We ran DFT-r2SCAN on Y₄SiTe₃ in Cmmm and found that its ρ_calc is 5.58 g/cm³, its signed distance to the hull of all other phases (positive above) is 8 meV/atom and its electronic density of states at the Fermi level N(EF) is 0.39 per eV per atom.

When antimony pentachloride in P6₃/mmc is calculated with rev-vdW-DF2, the ρ_calc is 2.65 g/cm³ and the signed distance to the hull of all other phases (positive above) is 29 meV/atom.

When antimony telluride in R3̄m is calculated with DFT (LDA), the ρ_calc is 6.77 g/cm³, the signed distance to the hull of all other phases (positive above) is -29 meV/atom and the electronic density of states at the Fermi level N(EF) is 0.01 per eV per atom. Measurements on it find a density of 6.52 g/cm³ (rhombohedral, 298 K).

When V₂ZrTe₄ in C2/m is calculated with r2SCAN+rVV10, the ρ_calc is 6.41 g/cm³, the signed distance to the hull of all other phases (positive above) is 35 meV/atom, the E_coh per atom is 4.48 eV atom⁻¹ and the electronic density of states at the Fermi level N(EF) is 0.13 per eV per atom.